crystal  space group  functional  L* (CIELAB colour)  CIELAB a*  CIELAB b* (+ yellow, − blue)  C* (CIELAB color)
orthorhombic Ru<sub>2</sub>Si  #62  r²SCAN  82  0.00  0.00  0.00
tetragonal TiFe<sub>4</sub>Al<sub>8</sub>  #139  r²SCAN  74  0.00  2  2
rhombohedral ZnGeAs<sub>2</sub> (zinc germanium arsenide)  #160  r²SCAN  64  0.00  -5  5
trigonal Hf<sub>3</sub>IrZn<sub>2</sub>  #164  r²SCAN  78  0.00  5  5
monoclinic ordered LaTe<sub>0.25</sub>Se<sub>0.25</sub>S<sub>0.5</sub>  #10  r²SCAN+rVV10  54  25  13  28
tetragonal Ni<sub>2</sub>AuAl<sub>3</sub>  #123  r²SCAN  79  2  -4  5
orthorhombic ordered In<sub>0.25</sub>Ga<sub>0.75</sub>  #63  r²SCAN  95  0.00  0.00  0.00
tetragonal Ca<sub>4</sub>Ag<sub>3</sub>Ga  #123  r²SCAN  82  2  13  13
BiSc2O2  I4/mmm  r²SCAN  64  -6  0.00  6
YTh3P4  Pm-3m  r²SCAN  55  -3  -10  10
tetragonal Y<sub>2</sub>MgPt<sub>4</sub>Ge<sub>3</sub>  #115  r²SCAN  71  1  5  5
Li(O2)4  R-3m  r²SCAN  30  -3  -17  17